Calculations on a neutral Te atom on Si's site in Si(111)-H surface (lateral cell area of 1.15 nm²) with rev-vdW-DF2//r2SCAN+rVV10 (remark: r2SCAN+rVV10 missed its lab check) yield an E_seg(8→1) (negative = favourable) of 0.94 eV, a segregation energy to the fourth atomic layer, referenced to the eighth layer (negative if favorable) of 0.02 eV and a segregation energy from the eighth atomic layer to the top atomic layer, with that site's H gone to the gas as ½ H2 (negative if favourable) of -1.46 eV.

With rev-vdW-DF2//r2SCAN+rVV10, we obtain for a neutral P atom on As's site in clean GaAs(001)-c(4×4)β, strained by +3.0% in its plane (1.35 nm² cell) (remark: r2SCAN+rVV10 missed its lab check) an E_seg(8→1) (negative = favourable) of 0.36 eV, a segregation energy from the eighth atomic layer to the second atomic layer (a fourfold site next to two anions) (negative if favourable) of 0.10 eV, a segregation energy from the eighth atomic layer to the second atomic layer (a threefold site next to one anion) (negative if favourable) of 0.24 eV, a segregation energy to the fourth atomic layer, referenced to the eighth layer (negative if favorable) of -0.09 eV and a segregation energy E(L6) − E(L8) of 0.01 eV.